First-principles data

| Crystal | Case | Functional | Remark | Result |
|---|---|---|---|---|
| Ga on Hf's site near the interface of amorphous HfO2 on amorphous In3GaZn2O8 | 1.9 Å into the amorphous HfO2 from interface 1, at a site bonded to 8 O | DFT (r2SCAN) | one site in one model; includes a wider rearrangement of the stack; involves a charge at which the stack's own anions bond to each other; not converged with the cell's size; the same calculation in HSE06 missed its lab check | transition level above valence band of amorphous In3GaZn2O8 (+1/-1) 0.40 eV |
| interstitial O near the a-Al2O3/a-In3GaZn2O8 interface | 2.5 Å into the amorphous In3GaZn2O8 from interface 2, bonded to 1 Ga + 2 In + 1 Zn at charge +1, bonded to 3 In + 1 Zn at charge -2 | hybrid DFT (HSE06) | one site in one model; the glass itself may hold the carrier; the defect moves or rebonds away from this site; this method missed its lab check | transition level above valence band of amorphous In3GaZn2O8 (+1/0) 0.84 eV; transition level below conduction band of amorphous In3GaZn2O8 (+1/0) 1.42 eV; transition level above valence band of amorphous Al2O3 (+1/0) 1.33 eV; transition level below conduction band of amorphous Al2O3 (+1/0) 4.11 eV |